{"formula": "Co2(SeO3)F2", "sg": "Pnma", "xc": "r2SCAN+U", "one-dimensional r.m.s. amplitude of vibration of cobalt atoms at 298 K [angstrom]": 0.079, "one-dimensional r.m.s. amplitude of vibration of selenium atoms at 298 K [angstrom]": 0.075, "one-dimensional r.m.s. amplitude of vibration of oxygen atoms at 298 K [angstrom]": 0.094, "one-dimensional r.m.s. amplitude of vibration of fluorine atoms at 298 K [angstrom]": 0.101}
{"formula": "YRhSi", "sg": "Pnma", "xc": "r2SCAN", "one-dimensional r.m.s. amplitude of vibration of yttrium atoms at 298 K [angstrom]": 0.075, "one-dimensional r.m.s. amplitude of vibration of rhodium atoms at 298 K [angstrom]": 0.074, "one-dimensional r.m.s. amplitude of vibration of silicon atoms at 298 K [angstrom]": 0.078}
{"formula": "rhombohedral Li3Fe2(PO4)3", "xc": "r2SCAN+U", "one-dimensional r.m.s. amplitude of vibration of lithium atoms at 298 K [angstrom]": 0.120, "one-dimensional r.m.s. amplitude of vibration of iron atoms at 298 K [angstrom]": 0.070, "one-dimensional r.m.s. amplitude of vibration of phosphorus atoms at 298 K [angstrom]": 0.067, "one-dimensional r.m.s. amplitude of vibration of oxygen atoms at 298 K [angstrom]": 0.093}
{"formula": "ScCrO3", "sg": "Pnma", "xc": "r2SCAN+U", "one-dimensional r.m.s. amplitude of vibration of scandium atoms at 298 K [angstrom]": 0.068, "one-dimensional r.m.s. amplitude of vibration of chromium atoms at 298 K [angstrom]": 0.053, "one-dimensional r.m.s. amplitude of vibration of oxygen atoms at 298 K [angstrom]": 0.074}
{"formula": "Al5P3S3", "sg": "Pmm2", "xc": "r2SCAN", "one-dimensional r.m.s. amplitude of vibration of aluminum atoms at 298 K [angstrom]": 0.090, "one-dimensional r.m.s. amplitude of vibration of phosphorus atoms at 298 K [angstrom]": 0.084, "one-dimensional r.m.s. amplitude of vibration of sulfur atoms at 298 K [angstrom]": 0.099}
{"formula": "BaVO2(AsO4)", "sg": "P21/c", "xc": "r2SCAN", "one-dimensional r.m.s. amplitude of vibration of barium atoms at 298 K [angstrom]": 0.101, "one-dimensional r.m.s. amplitude of vibration of vanadium atoms at 298 K [angstrom]": 0.083, "one-dimensional r.m.s. amplitude of vibration of arsenic atoms at 298 K [angstrom]": 0.085, "one-dimensional r.m.s. amplitude of vibration of oxygen atoms at 298 K [angstrom]": 0.113}
{"formula": "Mg3MoO6", "sg": "R3", "xc": "r2SCAN", "one-dimensional r.m.s. amplitude of vibration of magnesium atoms at 298 K [angstrom]": 0.075, "one-dimensional r.m.s. amplitude of vibration of molybdenum atoms at 298 K [angstrom]": 0.058, "one-dimensional r.m.s. amplitude of vibration of oxygen atoms at 298 K [angstrom]": 0.074}
{"formula": "NaMn(SCN)3·3H2O", "sg": "P-3", "xc": "r2SCAN+rVV10", "one-dimensional r.m.s. amplitude of vibration of sodium atoms at 298 K [angstrom]": 0.187, "one-dimensional r.m.s. amplitude of vibration of manganese atoms at 298 K [angstrom]": 0.149, "one-dimensional r.m.s. amplitude of vibration of carbon atoms at 298 K [angstrom]": 0.149, "one-dimensional r.m.s. amplitude of vibration of oxygen atoms at 298 K [angstrom]": 0.185, "one-dimensional r.m.s. amplitude of vibration of nitrogen atoms at 298 K [angstrom]": 0.174, "one-dimensional r.m.s. amplitude of vibration of hydrogen atoms at 298 K [angstrom]": 0.249}
{"formula": "Ca2CuO2F2", "sg": "I4/mmm", "xc": "r2SCAN", "one-dimensional r.m.s. amplitude of vibration of calcium atoms at 298 K [angstrom]": 0.082, "one-dimensional r.m.s. amplitude of vibration of copper atoms at 298 K [angstrom]": 0.069, "one-dimensional r.m.s. amplitude of vibration of oxygen atoms at 298 K [angstrom]": 0.090, "one-dimensional r.m.s. amplitude of vibration of fluorine atoms at 298 K [angstrom]": 0.096}
{"formula": "BaAuGa", "sg": "P2_13", "xc": "r2SCAN", "one-dimensional r.m.s. amplitude of vibration of barium atoms at 298 K [angstrom]": 0.120, "one-dimensional r.m.s. amplitude of vibration of gold atoms at 298 K [angstrom]": 0.118, "one-dimensional r.m.s. amplitude of vibration of gallium atoms at 298 K [angstrom]": 0.122}
{"formula": "Ni7Pt", "sg": "Fm-3m", "xc": "r2SCAN", "one-dimensional r.m.s. amplitude of vibration of nickel atoms at 298 K [angstrom]": 0.068, "one-dimensional r.m.s. amplitude of vibration of platinum atoms at 298 K [angstrom]": 0.055}
{"formula": "K2PbO3", "sg": "Pnma", "xc": "r2SCAN", "one-dimensional r.m.s. amplitude of vibration of potassium atoms at 298 K [angstrom]": 0.133, "one-dimensional r.m.s. amplitude of vibration of lead atoms at 298 K [angstrom]": 0.094, "one-dimensional r.m.s. amplitude of vibration of oxygen atoms at 298 K [angstrom]": 0.128}
{"formula": "MgSO4", "sg": "Cmcm", "xc": "r2SCAN", "one-dimensional r.m.s. amplitude of vibration of magnesium atoms at 298 K [angstrom]": 0.082, "one-dimensional r.m.s. amplitude of vibration of sulfur atoms at 298 K [angstrom]": 0.066, "one-dimensional r.m.s. amplitude of vibration of oxygen atoms at 298 K [angstrom]": 0.087}
{"formula": "Mg2In", "sg": "P-62m", "xc": "r2SCAN", "one-dimensional r.m.s. amplitude of vibration of magnesium atoms at 298 K [angstrom]": 0.126, "one-dimensional r.m.s. amplitude of vibration of indium atoms at 298 K [angstrom]": 0.121}
{"formula": "2H-CuInO2", "sg": "P6_3/mmc", "xc": "r2SCAN", "one-dimensional r.m.s. amplitude of vibration of copper atoms at 298 K [angstrom]": 0.114, "one-dimensional r.m.s. amplitude of vibration of indium atoms at 298 K [angstrom]": 0.079, "one-dimensional r.m.s. amplitude of vibration of oxygen atoms at 298 K [angstrom]": 0.084}
{"formula": "HoCr2Si2", "sg": "I4/mmm", "xc": "r2SCAN", "one-dimensional r.m.s. amplitude of vibration of holmium atoms at 298 K [angstrom]": 0.068, "one-dimensional r.m.s. amplitude of vibration of chromium atoms at 298 K [angstrom]": 0.072, "one-dimensional r.m.s. amplitude of vibration of silicon atoms at 298 K [angstrom]": 0.073}
{"formula": "Rb2NaAlAs2", "sg": "Ibam", "xc": "r2SCAN+rVV10", "one-dimensional r.m.s. amplitude of vibration of rubidium atoms at 298 K [angstrom]": 0.147, "one-dimensional r.m.s. amplitude of vibration of sodium atoms at 298 K [angstrom]": 0.133, "one-dimensional r.m.s. amplitude of vibration of aluminum atoms at 298 K [angstrom]": 0.104, "one-dimensional r.m.s. amplitude of vibration of arsenic atoms at 298 K [angstrom]": 0.109}
{"formula": "LuWO4Cl", "sg": "P-1", "xc": "r2SCAN", "one-dimensional r.m.s. amplitude of vibration of lutetium atoms at 298 K [angstrom]": 0.082, "one-dimensional r.m.s. amplitude of vibration of tungsten atoms at 298 K [angstrom]": 0.079, "one-dimensional r.m.s. amplitude of vibration of oxygen atoms at 298 K [angstrom]": 0.114, "one-dimensional r.m.s. amplitude of vibration of chlorine atoms at 298 K [angstrom]": 0.123}
{"formula": "rock-salt LaAs", "xc": "r2SCAN+rVV10", "one-dimensional r.m.s. amplitude of vibration of lanthanum atoms at 298 K [angstrom]": 0.078, "one-dimensional r.m.s. amplitude of vibration of arsenic atoms at 298 K [angstrom]": 0.084}
{"formula": "AgZnNi2F8", "sg": "C2/m", "xc": "r2SCAN+U", "one-dimensional r.m.s. amplitude of vibration of silver atoms at 298 K [angstrom]": 0.087, "one-dimensional r.m.s. amplitude of vibration of zinc atoms at 298 K [angstrom]": 0.087, "one-dimensional r.m.s. amplitude of vibration of nickel atoms at 298 K [angstrom]": 0.082, "one-dimensional r.m.s. amplitude of vibration of fluorine atoms at 298 K [angstrom]": 0.113}
{"formula": "Ba2SiO4", "sg": "P2_1/m", "xc": "r2SCAN", "one-dimensional r.m.s. amplitude of vibration of barium atoms at 298 K [angstrom]": 0.105, "one-dimensional r.m.s. amplitude of vibration of silicon atoms at 298 K [angstrom]": 0.094, "one-dimensional r.m.s. amplitude of vibration of oxygen atoms at 298 K [angstrom]": 0.120}
{"formula": "Ga2Se2S", "sg": "Cc", "xc": "r2SCAN", "one-dimensional r.m.s. amplitude of vibration of gallium atoms at 298 K [angstrom]": 0.107, "one-dimensional r.m.s. amplitude of vibration of selenium atoms at 298 K [angstrom]": 0.116, "one-dimensional r.m.s. amplitude of vibration of sulfur atoms at 298 K [angstrom]": 0.105}
{"formula": "Sb2(PO4)3", "sg": "R-3", "xc": "r2SCAN", "one-dimensional r.m.s. amplitude of vibration of antimony atoms at 298 K [angstrom]": 0.077, "one-dimensional r.m.s. amplitude of vibration of phosphorus atoms at 298 K [angstrom]": 0.083, "one-dimensional r.m.s. amplitude of vibration of oxygen atoms at 298 K [angstrom]": 0.120}
{"formula": "Th2Pd2In", "sg": "P4/mbm", "xc": "r2SCAN", "one-dimensional r.m.s. amplitude of vibration of thorium atoms at 298 K [angstrom]": 0.086, "one-dimensional r.m.s. amplitude of vibration of palladium atoms at 298 K [angstrom]": 0.100, "one-dimensional r.m.s. amplitude of vibration of indium atoms at 298 K [angstrom]": 0.103}